Computed values

NbS in No. 187, ε_biax = +1% in the (101̄0) plane by HSEsol => density of states within about 0.2 eV of the Fermi energy 0.503 states/eV per atom, average Fermi velocity 6.954 10⁵ m/s, E(ε) − E(0) 3.708 meV/atom, mean in-plane stress σ∥ (positive = tensile) 4.006 GPa
Y₃RuPb₃Ge₂ in No. 189 by optB88-vdW => density of states within about 0.2 eV of the Fermi energy 0.490 states/eV per atom
TaPd in P4/nmm, -1% uniaxial strain along [100] by MS-PBEl => density of states within about 0.2 eV of the Fermi energy 0.506 states/eV per atom, average Fermi velocity 4.765 10⁵ m/s, E(ε) − E(0) 0.650 meV/atom, applied uniaxial stress (σ > 0 for tension) -1.133 GPa
In₂Te in No. 63 by DFT-LDA => density of states within about 0.2 eV of the Fermi energy 0.424 states/eV per atom